Computed values

We ran r2SCAN+rVV10 on BiNiZr in Cmcm and found that its formation enthalpy is -0.41 eV/atom.

When Cr₃N₂ in R3̄c is calculated with r²SCAN, the formation enthalpy is -0.46 eV/atom.